| crystal | system | functional | remark | result |
|---|---|---|---|---|
| interstitial C near the interface of nitrided SiO2 on the polar faces of 4H-SiC | 0.6 Å into the amorphous SiO2 from interface 2, the C face, (000-1), of 4H-SiC against nitrided SiO2, bonded to 1 C + 1 O at charge +2, bonded to 1 C + 1 O + 1 Si at charge -2 | HISS | one site in one model; includes a wider rearrangement of the stack; the same calculation in HSE06 missed its lab check | (+2/0) charge transition level above the VBM of 4H-SiC 0.51 eV |
| H at an interstitial site near the interface between (0001)-oriented 4H-SiC and its Al2O3 overlayer | 2.4 Å inside the a-Al2O3 layer from interface 2, the (000-1) C face of 4H-SiC, 1 O bonding in the +1 charge state, 2 Al in the -1 charge state | DFT (r2SCAN) | one site in one model; its depth differs with its charge; the same calculation in HSE06 missed its lab check | (+1/-1) charge transition level above the VBM of 4H-SiC 1.32 eV |